An O vacancy holding one H (charge 0; as H on metal; the missing O was bonded to 1 In and 2 Ga; nearest metals Ga at 1.8 Å, Ga at 2.2 Å, In at 2.4 Å, In at 3.2 Å and In at 3.7 Å) in amorphous InGaZnO4 (cooled at 3 K/ps) was studied in DFT-HSE06 (remark: not checked against measurements; a learned potential made the glass; a separate and much higher structure than the next lower charge's; it may ionize in a larger cell), where its energy relative to the average of the states with one more and one fewer electron (positive means this form is never stable) equals 3.06 eV. An O vacancy holding one H (charge 0; as H on metal; the missing O was bonded to 4 Zn; nearest metals Zn at 1.9 Å, Zn at 1.9 Å, Zn at 1.9 Å, Zn at 2.7 Å and Zn at 2.9 Å) in amorphous ternary oxide containing gallium and zinc in a mole ratio of 1 to 5 was studied in DFT-HSE06 (remark: not checked against measurements; a learned potential made the glass; it may ionize in a larger cell), where its energy relative to the average of the states with one more and one fewer electron (positive means this form is never stable) equals 0.59 eV. Within DFT-HSE06, an O vacancy with one H 2.9 Å away (charge 0; as H on metal; the missing O was bonded to 3 In; the metals nearest to the vacant site are In at 2.1 Å, In at 2.5 Å, In at 2.6 Å, Ga at 2.7 Å and Ga at 3.1 Å) in amorphous In-Ga-Zn oxide (In:Ga:Zn = 2:1:3) (remark: not checked against measurements; a learned potential made the glass; the structure isn't a minimum in HSE06; it may ionize in a larger cell) is found to have an energy relative to the average of the states with one more and one fewer electron (positive means this form is never stable) of 0.47 eV. Within DFT-HSE06, an O vacancy holding one H (charge 0; as H on metal; the missing O was bonded to 3 Ga; nearest metals Ga at 1.8 Å, Ga at 1.9 Å, Ga at 2.5 Å, Ga at 3.0 Å and Zn at 3.0 Å) in amorphous ternary oxide containing gallium and zinc in a mole ratio of 5 to 1 (remark: not checked against measurements; a learned potential made the glass) is found to have an energy relative to the average of the states with one more and one fewer electron (positive means this form is never stable) of 0.99 eV. Within DFT-HSE06, interstitial H (charge 0; as H on metal; nearest metals In at 1.9 Å, Ga at 2.0 Å, Zn at 2.4 Å, In at 3.5 Å and Zn at 3.6 Å) in amorphous In-Ga-Zn oxide (In:Ga:Zn = 3:1:1) (remark: not checked against measurements; a learned potential made the glass; the structure isn't a minimum in HSE06) is found to have a ΔE vs. mean of neighbouring charge states (positive if this form is never stable, hydride at -1 only) of 2.31 eV.